{"compound": "BeZrIrAl", "space_group": "F-43m", "method": "r2SCAN", "mean electron mass [m_e]": 1.31}
{"compound": "hexagonal lithium iodate", "system": "ε_[0001] = +2%, uniaxial", "method": "r2SCAN", "mean electron mass [m_e]": 0.75}
{"compound": "alpha-BeCl2", "space_group": "Ibam", "method": "r2SCAN+D3(BJ)", "mean electron mass [m_e]": 0.61}
{"compound": "CH6BF4N3", "space_group": "R3m", "method": "LDA", "remark": "doubtful", "mean electron mass [m_e]": 0.88}
{"compound": "Mg2Pb3SSe4", "space_group": "R3m", "method": "r2SCAN", "mean electron mass [m_e]": 0.77}
{"compound": "Cs2LiCoC6N6", "space_group": "Fm-3m", "method": "r2SCAN", "remark": "doubtful", "mean electron mass [m_e]": 6.47}
{"compound": "Cd5ZnSTe5", "space_group": "P3m1", "method": "r2SCAN+SOC", "mean electron mass [m_e]": 0.11}
{"compound": "Zr2Mo3WO16", "space_group": "P1", "method": "r2SCAN", "mean electron mass [m_e]": 1.82}
{"compound": "Au2SiSe3", "space_group": "Cmc21", "method": "SCAN", "mean electron mass [m_e]": 0.38}
{"compound": "HfGeO4 (hafnium germanate)", "space_group": "I41/amd", "method": "PBEsol", "mean electron mass [m_e]": 0.44}
{"compound": "MgZn5S6", "space_group": "C222", "system": "ε_[001] = -3%, uniaxial", "method": "mTASK", "mean electron mass [m_e]": 0.26}
{"compound": "Cs2CaZn2S4", "space_group": "C2/m", "system": "+2% uniaxial strain along [010]", "method": "PBEsol", "remark": "doubtful", "mean electron mass [m_e]": 0.29}
{"compound": "rock-salt barium oxide", "system": "[001]–[110] shear strain: +4.5%", "measured": "unstrained BaO (phase not stated): electron mass 0.86 m_e (500 to 700 K, polaron, Hall mobility)", "method": "sX-LDA", "remark": "doubtful", "mean electron mass [m_e]": 0.48}
{"compound": "Sr2La2NiW2O12", "space_group": "R-3m", "method": "r2SCAN", "mean electron mass [m_e]": 1.99}
{"compound": "Y6ScGaN8", "space_group": "P2/m", "method": "r2SCAN", "remark": "doubtful", "mean electron mass [m_e]": 0.25}
{"compound": "BaB2O3F2", "space_group": "P31m", "system": "fixed PbB2O3F2 cell", "method": "HSE06", "mean electron mass [m_e]": 1.68}